Computed values

Calculations on a sheet of monoclinic CaSb$_2$F$_{12}$ in No. 5 (thickness 1 layer) with DFT (LDA) yield a hole effective mass m$_h$* harmonically averaged over directions of 5.015 m0.
With TM, we obtain for hexagonal Mg$_6$La$_2$Ge$_3$ in No. 189 (remark: doubtful: it includes the strain energy of another functional's geometry) a formation energy from the elements of -0.46 eV atom⁻¹.
Calculations on neutral v$_{O}$ in rhombohedral CrSnO$_2$ in No. 166 (simulation box of 28 atoms) with DFT-r2SCAN yield an electronic DOS in a window of about ±0.4 eV centered on the Fermi energy of 0.143 states/eV per atom, a spin polarization near the Fermi level of 4.28 %, a net μ$_{spin}$ per cell of 20.57 μ_B and a largest atomic spin magnetic moment of 2.608 μ_B.
With DFT-r2SCAN, we obtain for neutral v$_{Te}$ in orthorhombic Y$_3$GeTe$_2$ in No. 71 (simulation box of 30 atoms) an electronic DOS in a window of about ±0.4 eV centered on the Fermi energy of 0.355 states/eV per atom.
Calculations on As substituting for P in Zr5P2S4 in R-3m (1 in 6) with DFT-r2SCAN (remark: doubtful: it includes the strain energy of another functional's geometry) yield an energy of substitution of 0.69 eV.
With DFT-PBEsol, we obtain for C$_{N}$ in rhombohedral Sr$_4$N$_2$HBr in No. 166 (on 1 of 8 sublattice sites) a theoretical largest eigenvalue gap in the neighborhood of the Fermi level of 1.092 eV and a theoretical highest occupied to lowest unoccupied eigenvalue gap of 0.000 eV.
Calculations on rhombohedral TiTaZnC in No. 160 with HISS+SOC yield a theoretical band gap of 0.00 eV.
With DFT-PBEsol, we obtain for a (010)-oriented orthorhombic TiIrGe surface in No. 62 (7.9 Å thick) an electronic DOS in a window of about ±0.2 eV centered on the Fermi energy of 0.579 states/eV per atom.
With DFT-r2SCAN, we obtain for a (110)-oriented cubic Mg$_2$AuAg surface in No. 225 (13.9 Å thick) an electronic DOS in a window of about ±0.2 eV centered on the Fermi energy of 0.310 states/eV per atom.
Calculations on the (110) surface of Ta5Nb4Pt in P4/mmm (9.3 Å film) with DFT-r2SCAN yield a surface formation energy of 2.36 J/m^2.
With r²SCAN+D3(BJ), we obtain for a neutral S vacancy (site 3 of 6) in Cd2ZnS3 in Cm (36-atom cell, from the pure elements) an energy of formation of 3.22 eV.
With MS0, we obtain for a neutral Te vacancy (site 1 of 3) in Sb2STe2 in P-1 (30-atom cell, from the pure elements) (remark: doubtful: it includes the strain energy of another functional's geometry) an energy of formation of 1.21 eV.
Calculations on monoclinic WCo$_4$Rh$_4$ in No. 8 with DFT-HSE06 yield a magnetization M of 1.06 μB/atom.
Calculations on a (100) film of BaRhPdSb2 (about 9 Å thick (on the ordered crystal's own axes), with Co for the outermost Rh) with DFT-r2SCAN (remark: doubtful) yield an electron work function of 3.75 eV.
With DFT-r2SCAN, we obtain for a substitutional Bi impurity at the Al site in purple plague (AuAl₂) (on 1 of 32 sublattice sites) an electronic DOS in a window of about ±0.4 eV centered on the Fermi energy of 0.303 states/eV per atom.
Calculations on Ta substituting for Nb in Ti2NbB4 in Immm (1 in 5) with optB88-vdW yield an electronic DOS in a window of about ±0.4 eV centered on the Fermi energy of 0.329 states/eV per atom.
Calculations on Mn$_{Ti}$ in tetragonal TiZnIn$_2$ in No. 123 (doped with 12.5% manganese) with HSE12s (remark: doubtful: the cells may be in different spin or electronic states, so their differences needn't come from the stated change) yield an electronic DOS in a window of about ±0.4 eV centered on the Fermi energy of 0.261 states/eV per atom.
With DFT-HSE06, we obtain for Se substituting for B (7-fold site) in alpha-B in R-3m (1 in 48) a theoretical largest eigenvalue gap in the neighborhood of the Fermi level of 0.894 eV and a theoretical highest occupied to lowest unoccupied eigenvalue gap of 0.000 eV. As measured, undoped B (β (rhombohedral), R-3m) has a band gap of 1.6 eV.
With DFT-HSE06, we obtain for monoclinic Cr$_2$Cu$_2$SbS$_6$ in No. 12 a volume per atom of 21.5 Å^3/atom.
With DFT (LDA), we obtain for triclinic Pd$_{10}$SeS in No. 2 (remark: doubtful: it includes the strain energy of another functional's geometry) a mixing enthalpy with respect to C2/m Pd$_5$Se and C2/m Pd$_5$S of 0.685 meV per atom.
Calculations on a (001)-oriented orthorhombic CoNi surface in No. 62 (9.9 Å thick) with DFT-r2SCAN (remark: doubtful) yield an electronic DOS in a window of about ±0.2 eV centered on the Fermi energy of 0.925 states/eV per atom and a spin polarization near the Fermi level of -56.04 %.
With DFT-r2SCAN, we obtain for monoclinic HfTi$_3$C$_2$N$_2$ in No. 12 an a-axis length of 5.353 Å, a b lattice parameter of 3.090 Å, a cell length c of 10.22 Å, a ρ of 7.465 g/cc, a nearest-neighbor distance averaged over all atoms of 2.157 Å and an average distance d$_{avg}$ from Ti to the 6 nearest atoms of 2.157 Å.
With DFT-r2SCAN, we obtain for monoclinic CaMg$_6$Cu$_6$ in No. 12 an a-axis length of 10.51 Å, a b lattice parameter of 9.162 Å and a cell length c of 5.187 Å.
Calculations on a (010)-oriented orthorhombic Sc$_2$MnRh$_3$ surface in No. 65 (19.7 Å thick) with optB88-vdW yield a magnetization M of 0.72 μB/atom.
With DFT-HSE06, we obtain for triclinic Ga$_3$AlIn$_2$Sb$_3$As$_3$ in No. 1 (remark: doubtful: it includes the strain energy of another functional's geometry) a mixing enthalpy with respect to Pmm2 GaInSbAs and Pmm2 GaAlSbAs of 1.130 meV per atom.
Calculations on Zr$_{Nb}$ (site 1 of 3) in trigonal Nb$_3$V$_2$C$_2$N$_3$ in No. 156 (on 1 of 12 sublattice sites) with optB88-vdW (remark: doubtful: it includes the strain energy of another functional's geometry) yield an energy of substitution of 0.31 eV.
Calculations on tetragonal Cu$_2$Bi$_2$O$_2$SSe in No. 99 with r²SCAN+rVV10 yield an electron effective mass m* of 0.26 m0.
Calculations on a (10$\bar{1}$1)-oriented rhombohedral Ag$_4$In surface in No. 166 (7.7 Å thick) with DFT-r2SCAN yield a nearest-neighbor distance averaged over all atoms of 2.832 Å, a height difference between the highest and lowest nuclei in the film of 6.286 Å and a shortest nearest-neighbor distance of 2.815 Å.
Calculations on Zn substituting for Pt (site 1 of 2) in V5RhPt4 in P4/mmm (25% Zn) with optB88-vdW yield an electronic DOS in a window of about ±0.4 eV centered on the Fermi energy of 0.906 states/eV per atom.
With DFT-r2SCAN, we obtain for Al$_{Ge}$ in orthorhombic Na$_2$Ga$_2$GeSe$_6$ in No. 43 (on 1 of 4 sublattice sites) (remark: doubtful: the moment doesn't fit the electron count, so bands are partly filled on this k-mesh) a net μ$_{spin}$ per cell of 0.777 μ_B and a largest atomic spin magnetic moment of 0.111 μ_B.
Calculations on Cd$_{Au}$ in tetragonal Au (gold) in No. 139 (on 1 of 36 sublattice sites) with DFT-r2SCAN yield an a-axis length of 2.912 Å, a cell length c of 4.148 Å, an avg. dopant–NN distance (12 neighbors) of 2.923 Å and a volume change per atom of 0.292 %.
Calculations on a (10$\bar{1}$0)-oriented δ-Pd$_2$Al$_3$ surface (18.2 Å thick) with PET-OMat-S (machine-learned potential) yield a surface formation energy of 1.65 J/m^2.